According to r2SCAN, PdMn3 (P4/mmm) has a ρ of 7.63 g/cm^3, a ΔE vs. competing phases of 2 meV per atom, a cohesive energy of the solid of 3.72 eV atom⁻¹ and a DOS(E_F) of 0.51 per eV per atom.
According to r2SCAN, NbCu2O3 (P-1) has a ρ of 5.63 g/cm^3, a ΔE vs. competing phases of 47 meV per atom, a cohesive energy of the solid of 5.56 eV atom⁻¹ and a DOS(E_F) of 0.07 per eV per atom.
At the r²SCAN+rVV10 level, germanium(IV) fluoride (Cmce) (nonmagnetic calculation) shows a ρ of 4.34 g/cm^3 and a cohesive energy of the solid of 4.08 eV atom⁻¹. When GeF4 (phase not stated) is measured, the density is 3.148 g/cm³ (78 K).
At the r2SCAN level, Nb5N2 (P2_1) shows a ρ of 8.24 g/cm^3, a ΔE vs. competing phases of 39 meV per atom, a cohesive energy of the solid of 6.83 eV atom⁻¹ and a DOS(E_F) of 0.55 per eV per atom.
At the r²SCAN+rVV10 level, Ag6MnO2 (P-3m1) shows a ρ of 9.20 g/cm^3, a cohesive energy of the solid of 3.78 eV atom⁻¹ and a DOS(E_F) of 0.32 per eV per atom.
According to r2SCAN, ramsdellite TiO2 (Pnma) has a ρ of 3.90 g/cm^3, a ΔE vs. competing phases of 57 meV per atom and a cohesive energy of the solid of 6.72 eV atom⁻¹. When it is measured, the density is 3.87 g/cm³ (TiO2-R (ramsdellite)). When TiO2 (phase not stated) is measured, the cohesive energy is 6.45 eV per atom (heats of formation).
At the r2SCAN level, MoNbSr2O6 (P4/mcc) shows a ρ of 5.90 g/cm^3, a ΔE vs. competing phases of 5 meV per atom and a cohesive energy of the solid of 6.18 eV atom⁻¹.
At the r2SCAN level, Zn2FeEr (P4/nmm) shows a ρ of 8.31 g/cm^3 and a DOS(E_F) of 0.59 per eV per atom.
At the r2SCAN level, Ta2MgO4 (Pnnm) shows a ρ of 9.63 g/cm^3, a ΔE vs. competing phases of 48 meV per atom and a cohesive energy of the solid of 6.86 eV atom⁻¹.
At the r²SCAN+rVV10 level, AlNiSb (R-3m) shows a ρ of 6.54 g/cm^3, a ΔE vs. competing phases of 143 meV per atom, a cohesive energy of the solid of 4.12 eV atom⁻¹ and a DOS(E_F) of 0.40 per eV per atom.
According to r2SCAN, Gd2Ca2O5 (C2/m) has a ρ of 6.15 g/cm^3, a ΔE vs. competing phases of 54 meV per atom and a cohesive energy of the solid of 6.38 eV atom⁻¹.
According to r2SCAN, Ba3CS (C2/m) has a ρ of 3.74 g/cm^3, a ΔE vs. competing phases of 18 meV per atom, a cohesive energy of the solid of 4.33 eV atom⁻¹ and a DOS(E_F) of 0.32 per eV per atom.
According to r2SCAN, YScMnNiIr (P2/c) has a ρ of 8.00 g/cm^3, a ΔE vs. competing phases of 50 meV per atom, a cohesive energy of the solid of 5.21 eV atom⁻¹ and a DOS(E_F) of 0.69 per eV per atom.
According to r2SCAN, SnPtCo2 (I-4m2) has a ρ of 12.34 g/cm^3, a ΔE vs. competing phases of 266 meV per atom, a cohesive energy of the solid of 4.64 eV atom⁻¹ and a DOS(E_F) of 0.44 per eV per atom.
At the r²SCAN+U level, Fe3MnF10 (P2/c) shows a ρ of 3.71 g/cm^3 and a ΔE vs. competing phases of 31 meV per atom.
At the r2SCAN level, GaZnCuS3 (P2_1) shows a ρ of 4.31 g/cm^3, a ΔE vs. competing phases of 8 meV per atom and a cohesive energy of the solid of 3.64 eV atom⁻¹.
According to r2SCAN, Ga3Cu5Cr2 (P4/nmm) has a ρ of 8.06 g/cm^3, a ΔE vs. competing phases of 33 meV per atom and a DOS(E_F) of 0.29 per eV per atom.
According to r²SCAN+rVV10, Sn2AlSe5F (C2/m) has a ρ of 5.09 g/cm^3, a ΔE vs. competing phases of 29 meV per atom, a cohesive energy of the solid of 3.82 eV atom⁻¹ and a DOS(E_F) of 0.05 per eV per atom.
According to r2SCAN, HfNbCu2 (P3m1) has a ρ of 10.58 g/cm^3, a ΔE vs. competing phases of 108 meV per atom, a cohesive energy of the solid of 5.17 eV atom⁻¹ and a DOS(E_F) of 0.62 per eV per atom.
At the r²SCAN+rVV10 level, RuSiO5 (P1) shows a ρ of 4.24 g/cm^3, a ΔE vs. competing phases of 53 meV per atom and a cohesive energy of the solid of 5.48 eV atom⁻¹.
At the r2SCAN level, NbVO5 (P42/m) shows a ρ of 4.27 g/cm^3 and a cohesive energy of the solid of 6.16 eV atom⁻¹.
At the r2SCAN level, W3O5 (C2/m) shows a ρ of 10.57 g/cm^3, a ΔE vs. competing phases of 140 meV per atom, a cohesive energy of the solid of 6.59 eV atom⁻¹ and a DOS(E_F) of 0.24 per eV per atom.
At the r²SCAN+rVV10 level, GeSiN2S (P-1) shows a ρ of 3.59 g/cm^3, a ΔE vs. competing phases of 61 meV per atom and a cohesive energy of the solid of 5.05 eV atom⁻¹.
At the r²SCAN+rVV10 level, Ni3CoScAs4 (P3m1) shows a ρ of 7.12 g/cm^3, a ΔE vs. competing phases of 78 meV per atom, a cohesive energy of the solid of 4.53 eV atom⁻¹ and a DOS(E_F) of 0.56 per eV per atom.